DFT results

Crystal & Case & Method & dTS(Ru-C), breaking bond [angstrom] & Absolute value of the transition-state imaginary frequency, frozen slab [1/cm] & Bader charge on the adsorbate in the transition state (net) [e] & ZPVE correction to the forward barrier height [eV] \\
\hline
reaction Ru(C2H5)Cp(CO)2* → RuCp(CO)2* + C2H5* on Ru(0001) precovered with 7.5 NH per nm² & surface cell area 1.59 nm² & rev-vdW-DF2 & 2.70 & 268 & -0.99 & -0.05 \\